Simulation summary

cadmium arsenide CdAs2 in I4_122, #98, [110] axis strained by -2.25%, remaining dimensions unchanged | HSE06 | mean nearest-neighbour (NN) spacing: 2.521 Å | shortest As–neighbor distance in the first coordination shell: 2.429 Å | largest As–ligand distance in the first coordination shell: 2.715 Å
KCuCdS2 in Cmme | HSE06 | E_form: -0.8 eV/atom